DFT results

At the r2SCAN level, Nb5Ir (Cmmm) shows an elongation of the equilibrium shape of 1, a flatness of the equilibrium shape of 1, a share of the equilibrium shape on its main form of face of 38.1 %, a mean surface energy of the equilibrium shape of 2.60 J/m², a formation energy of a 5 nm particle of 0.049 eV per atom and a sphericity of the equilibrium shape of 0.96.

At the r2SCAN+rVV10 level, chalcopyrite BeSiAs2 (I-42d) shows a static permittivity that screens a point charge of 10.6.

At the r2SCAN+rVV10 level, RbClF (P4/mmm) shows a volume of 24 Å³/atom.

At the r2SCAN level, MgZnS2 (P-4m2) shows a formation energy of -1.3 eV/atom.

According to HSE06, perovskite KMgF3 (Pm-3m) has a calculated least direct gap of 9.76 eV, a density of 3.11 g/cm³ and an energy above competing phases of -18 meV/atom. In the lab, it shows a density of 3.2 g/cm³.

According to r2SCAN+rVV10, a Cl interstitial defect (Cl_i) in Mg4Te3S (Pmm2) (remark: may include the filling of a band) has a binding energy of one added Cl atom of 0.33 eV.

At the HSE06 level, KBa3Ga5Se10Cl2 (P1) shows a calculated least direct gap of 3.47 eV and a calculated band gap with spin-orbit coupling of 3.33 eV.

According to r2SCAN+rVV10, Ag6Au7 (R-3m) has a volume of 18 Å³/atom.

At the r2SCAN+rVV10 level, the (130) surface of Mg2ZnO3 (Immm) shows an ionization potential of 5.0 eV.

According to HSE06, FeSn(BO3)2 (R-3) has a formation energy of -2.1 eV/atom.

At the r2SCAN level, La4C (Pm-3m) shows a volume of 31 Å³/atom.

At the PBEsol level, the Zr2Ni3Si (10-12) surface (P63/mmc) (treated as non-magnetic) shows a surface energy of 2.2 J/m2.

At the r2SCAN level, the Ba3(BO3)As (10-12) surface (P63/mmc) (remark: about 0.6 eV more on a face of like energy) shows a semilocal electron affinity of 0.29 eV and a semilocal ionisation energy of 2.11 eV.

At the r2SCAN level, Ca3Cu3Ga8 (Immm) shows a volume of 18 Å³/atom.

According to r2SCAN, against HSE06's band edges, Ni at the In position (Ni_In) in Cu2InAlSeS3 (P1) has a defect's donor level, below the conduction-band bottom of 1.75 eV, a defect's acceptor level, above the valence-band top of 0.93 eV and a defect's deepest level, from the nearer band edge of 0.93 eV.

At the HSE06 level, MgAl2O4 spinel (Fd-3m) shows an electronic permittivity of 2.87, a lowest optical vibration at Γ of 267 cm⁻¹ and a highest vibration at Γ, with the longitudinal shift of 860 cm⁻¹. When MgAl2O4 (Fd-3m) is measured, the electronic permittivity is 2.96 (square of refractive index).

At the r2SCAN+rVV10 level, Ba3CuZn3 (C2/m) shows a magnetic moment of 0.0 μB/atom.

At the r2SCAN level, the NaHgGe (10-1) surface (P21/c) shows a surface energy of 0.4 J/m2.

According to r2SCAN, the (010) surface of KBa2O (Cmme) (remark: on the Ba side of (010), next to Ba) has a barrier to splitting adsorbed NH3 in r2SCAN of 1.00 eV, a barrier to splitting gaseous NH3 in r2SCAN of 0.48 eV, an energy of NH3's fragments side by side in r2SCAN of -1.57 eV and a transition-state energy for splitting NH3 in r2SCAN of 0.483 eV.

At the QSGW with the vertex level, Cu2HgSiTe3S (Cm) shows a band gap by QSGW with the vertex of 0.94 eV and a least direct gap by QSGW with the vertex of 1.03 eV.

At the HSEsol level, Cs12Hg11CdSb12Se36 (Cm) shows a volume of 32 Å³/atom.

According to DD-r2SCANH with spin-orbit coupling, CuMgVO4 (Cmcm) has an excess of the least direct gap over the band gap by DD-r2SCANH of 0.20 eV.

At the r2SCANh level, Cd8Ga7SbP8S8 (P1) shows a volume of 23 Å³/atom.

At the r2SCAN level, Gd3Ni6In2 (Im-3m) shows a calculated band gap of 0.0 eV.

According to B3LYP, SrCa7Zn24O32 (P1) has a volume of 14 Å³/atom.

According to r2SCAN, a neutral O vacancy defect (v_O) in Na3CuO2 (P42/mnm) (μ_O at the O-rich limit) has a formation energy of 4.6 eV.

At the r2SCAN level, Y3WO7 (C2221) shows a shear modulus of 59 GPa and a Young's modulus of 156 GPa.

According to r2SCAN, Cs4Na3CaAu8 (Pm) has a density of 7.07 g/cm³, an energy above competing phases of 59 meV/atom, a cohesive energy of 2.58 eV/atom and a states at Fermi level of 0.37 per eV per atom.

According to r2SCAN+rVV10, CsPt2Te3 (R-3m) has a density of 7.72 g/cm³, an energy above competing phases of -35 meV/atom and a cohesive energy of 4.10 eV/atom.

According to r2SCAN, Ba5ZnIr4O18 (P1) has a magnetic moment of 0.0 μB/atom.

At the r2SCAN level, DyFe2SiC (Cmcm) shows a density of 7.73 g/cm³, an energy above competing phases of -17 meV/atom and a states at Fermi level of 0.35 per eV per atom.

At the r2SCAN level, RuRh4 (I4/m) shows a volume of 14 Å³/atom.